## ErAl2Si2 (space group #164)
DFT (PBEsol) results
theoretical density: 4.78 g/cm^3
formation energy ΔEcp relative to the most competing phases: 33 meV/atom
DOS(EF): 0.31 per eV per atom

## K7NaCa8Bi8Cl48 (space group #147)
HSEsol results
theoretical density: 2.92 g/cm^3
formation energy ΔEcp relative to the most competing phases: 2 meV/atom

## CoGaAl (space group #47)
DFT (r2SCAN) results
theoretical density: 5.90 g/cm^3
formation energy ΔEcp relative to the most competing phases: 76 meV/atom
E_coh: 4.00 eV/atom
DOS(EF): 0.46 per eV per atom

## HfCoAs (space group #129)
DFT (r2SCAN) results
theoretical density: 11.55 g/cm^3
formation energy ΔEcp relative to the most competing phases: 86 meV/atom
E_coh: 5.38 eV/atom
DOS(EF): 0.30 per eV per atom

## fergusonite DyNbO4
hybrid DFT (HSE06) results
theoretical density: 7.23 g/cm^3
formation energy ΔEcp relative to the most competing phases: -103 meV/atom

## ScHfSn (space group #129)
DFT (r2SCAN) results
theoretical density: 8.13 g/cm^3
formation energy ΔEcp relative to the most competing phases: 6 meV/atom
E_coh: 5.11 eV/atom
DOS(EF): 0.52 per eV per atom

## Sc4SnS2 (space group #141)
r2SCAN+rVV10 results
theoretical density: 4.08 g/cm^3
formation energy ΔEcp relative to the most competing phases: 163 meV/atom
E_coh: 5.16 eV/atom
DOS(EF): 0.76 per eV per atom

## Th3Ge2 (space group #127)
DFT (r2SCAN) results
theoretical density: 10.50 g/cm^3
formation energy ΔEcp relative to the most competing phases: -4 meV/atom
E_coh: 5.87 eV/atom
DOS(EF): 0.82 per eV per atom
observed: density = 10.48 g/cm³ (tetragonal)

## PdCu2Se (space group #63)
DFT (r2SCAN) results
theoretical density: 8.38 g/cm^3
formation energy ΔEcp relative to the most competing phases: 142 meV/atom
E_coh: 3.67 eV/atom
DOS(EF): 0.17 per eV per atom

## Sc3AlN2 (space group #194)
hybrid DFT (HSE06) results
theoretical density: 3.63 g/cm^3
formation energy ΔEcp relative to the most competing phases: 46 meV/atom

## Ag3SnTe3 (space group #14)
DFT (r2SCAN) results
theoretical density: 6.17 g/cm^3
formation energy ΔEcp relative to the most competing phases: 82 meV/atom
E_coh: 2.74 eV/atom

## Zn27O26S (space group #216)
hybrid DFT (HSE06) results
theoretical density: 5.59 g/cm^3
formation energy ΔEcp relative to the most competing phases: 28 meV/atom